Simulation summary

PBEsol gives Mn5Te6 (space group R-3) a density of 7.362 g/cm³, a mean distance to the nearest neighbour of 2.713 Å, a lattice constant a of 6.910 Å, a lattice constant c of 17.02 Å and a mean distance from Mn to its 7 nearest neighbours of 2.728 Å. LDA predicts that In3AgP2Te2 (space group P-4m2, tetragonal) has a bulk modulus of 59 GPa. r²SCAN+rVV10 predicts that NiBaSi (001) (space group Cmce, orthorhombic) (7.5-Å-thick slab) has a surface energy of 1.3 J/m2. r²SCAN predicts that a neutral Rh vacancy (8-fold site) in NiRh3Mg4 (space group R-3m, rhombohedral) (32-atom simulation cell) has a mean outward shift of the defect site's first shell of neighbours of -0.024 Å and a largest shift of a host atom of 0.029 Å. HSE06 predicts that AlPt4Sc2Si (space group Amm2, orthorhombic) has a calculated band gap of 0.0 eV. TM predicts that W incorporated on the Sc sublattice in Au2RhSc (space group P4/mmm, tetragonal) (substituted fraction x = 1/8) has a density of states within about 0.4 eV of the Fermi level of 0.444 states/eV per atom. BEEF-vdW predicts that a 2D form of PtSSe (space group P-3m1, trigonal) (2 layers thick) has a cleavage energy of 0.2 J/m2. SevenNet-0 (machine-learned potential) predicts that Hg incorporated on the In sublattice in InNb3 (space group P4/mmm, tetragonal) (substituted fraction x = 1/8) has a substitution energy of 0.5 eV. PET-OMat-S+D3(BJ) (machine-learned potential) gives Ca2RbCsH6 (space group Fm-3m, cubic) a shear modulus (Hill average) of 21.21 GPa, a Young's modulus (Hill average) of 49.70 GPa, a highest zone-centre vibration of the computed cell of 1298 cm⁻¹, an energy of mixing from RbCaH3 and CsCaH3 in the Pm-3m structure of 0.919 meV/atom, a Poisson's ratio (Hill average) of 0.172 and a longitudinal speed of sound in a polycrystal of 4.422 km/s. LDA gives a neutral As vacancy in BiY4AsTe2 (space group P2/m, monoclinic) (32-atom supercell, elemental reference states) (remark: doubtful: it includes the strain energy of another functional's geometry) a formation energy of 4.6 eV. HSE06 gives Pd3Ti2 (100) (space group Cmcm, orthorhombic) (21.1-Å-thick slab) a density of states within about 0.2 eV of the Fermi level of 0.657 states/eV per atom. r²SCAN predicts that a (010)-cut slab of SnZn5Sc6 (roughly 7 Å in thickness, corresponding to a {110} face of the cubic parent) has a density of states within about 0.2 eV of the Fermi level of 0.907 states/eV per atom. HSE06 gives a neutral Ga vacancy in Sc2GaAl2N5 (space group Imm2) (50-atom cell) a calculated widest gap near the Fermi level of 0.940 eV, a calculated gap between filled and empty levels of 0.794 eV, a net spin moment of the cell of 3 μB and a largest spin moment on one atom of 0.658 μB. HSEsol gives a (100)-cut slab of Al2Ag4La (film thickness ~10 Å, plane indexed on the ordered lattice, Cu replacing the outermost Ag atoms) a calculated band gap of 0.0 eV. HISS gives the (111) surface of Sr2Rh (space group Fm-3m) (8.3 Å film) a density of states within about 0.2 eV of the Fermi level of 0.815 states/eV per atom. PBEsol predicts that a (010)-cut slab of NbAgRb2S4 (thickness ≈ 14 Å) has a calculated band gap of 1.7 eV. MACE-MPA-0 (machine-learned potential) predicts that a neutral Co vacancy in NiCoHf2Si2 (space group R3m, rhombohedral) (24-atom supercell, elemental reference states) has a formation energy of 1.0 eV. PBEsol gives Ga4InAs5 (100) (space group I-4m2, tetragonal) (4.1-Å-thick slab) an electron affinity of 3.8 eV. r²SCAN gives As substituting for Te (site 3 of 7) in W3MoSeTe7 (space group P3m1) (1 in 21) a calculated gap between filled and empty levels of 0.000 eV. r²SCAN gives Te substituting for S in Cs2Pt3S4 (space group Fmmm) (1 in 16) a lattice constant a of 6.486 Å, a lattice constant b of 11.07 Å, a lattice constant c of 14.03 Å, a mean distance from the doped site to its 3 nearest neighbours of 2.618 Å and a change in volume per atom of 1.952 %. r²SCAN gives P incorporated on the Te sublattice in UAsTe (space group P4/nmm, tetragonal) (substituted fraction x = 1/8) a density of states within about 0.4 eV of the Fermi level of 0.860 states/eV per atom, a spin polarisation near the Fermi level of 76.44 %, a net spin moment of the cell of 18.72 μB and a largest spin moment on one atom of 2.440 μB. r²SCAN predicts that PuCaO4 (11-20) (space group R-3m, rhombohedral) (7.7-Å-thick slab) has a magnetic moment of 0.3 μB/atom. HSE06 predicts that InNiCoHf (110) (space group F-43m, cubic) (6.6-Å-thick slab) has a density of states within about 0.2 eV of the Fermi level of 0.265 states/eV per atom, a spin polarisation near the Fermi level of 10.93 % and a largest spin moment on one atom of 1.708 μB. PBEsol gives AgCl (space group P42/mnm) a lattice constant a of 7.057 Å and a lattice constant c of 4.279 Å.